{"compound": "SrCaCu2O4", "space_group": "P4/mmm", "system": "(110)-plane biaxial strain: -1%", "method": "AM05", "density of states within about 0.2 eV of the Fermi energy [states/eV per atom]": 0.184, "elastic strain energy [meV/atom]": 2.018, "average in-plane normal stress (+ tensile, − compressive) [GPa]": -2.630}
{"compound": "ScInAl2N4", "space_group": "P3m1", "system": "(11-20)-plane biaxial strain: -0.75%", "method": "DFT-PBE", "lattice parameter a [Å]": 3.319, "c [Å]": 10.68, "ρ [g/cm3]": 4.366, "average nearest-neighbor distance [Å]": 1.953, "shortest In nearest-neighbour distance [Å]": 2.098, "first-shell In bond distance (max.) [Å]": 2.215}